Computed values

1. CaBi (P63/mmc), +0.8% biaxial strain in the (0001) plane: LDA volume 32.8 Å³ per atom
2. CaMg5Bi4 (P-3m1): PET-OMAD-S (machine-learned potential) E_f -0.41 eV/atom
3. rhombohedral GaLiNiSr (R3m, #160): PBEsol mean density of states in a window of roughly ±0.2 eV centred on E_F 0.676 states/eV per atom, Fermi velocity averaged over the Fermi surface 3.900 10⁵ m/s
4. MgHg3S4 (P-43m): rev-vdW-DF2 calculated energy gap 0.32 eV